r2SCAN on HSE06 geometries predicts that a pair made of a Ti dopant on a Ga site and a F dopant on an O site (Ti_Ga–F_O) in β-gallium oxide [C2/m] (charge +1, spin 1/2, on the O site with 3 Ga at a mean 1.91 Å and the Ga site with 6 O at a mean 2.00 Å, about C1 symmetry, nucleus: O with 2 Ga at 1.83 to 1.93 Å and 1 Ti at 1.99 Å, 1.99 Å from the atom with the most spin) has a quadrupole coupling eQVzz/h of ¹⁷O of -3.75 MHz and a net spin on the atom (in its Voronoi cell) of 0.020 electrons.